crystal & space group & system & method & surface energy [J/m^2] \\
\hline
Pt2Mo-type VNi2 & Immm & (100) slab, thickness t = 3.7 Å & MACE-MPA-0 (machine-learned potential) & 2.47 \\